Calculated properties

bare GaAs (110) substrate, surface As atom (bonded to 3 Ga, and to Cl of the adsorbate; 0.4 Å below the adsorbate-free surface's top heavy atom) beside reacted Cl2 (split into Cl (on As) and Cl (on Ga)), coverage 0.74 per nm²
functional: HSE06 ΔSCF on r²SCAN+rVV10 geometries
remark: its lab check passed, but had no case like this; other products may be lower
ΔEB(As 3d5/2) relative to the substrate line: 1.23 eV